Calculated properties

When NbWReS6 [No. 8] is calculated with MACE-MPA-0+D3(BJ) (machine-learned potential), the E_f is -0.90 eV per atom. We ran LDA on In4AlGaP6 [No. 1] (remark: doubtful: it includes the strain energy of another functional's geometry) and found that its E_f is -0.29 eV per atom.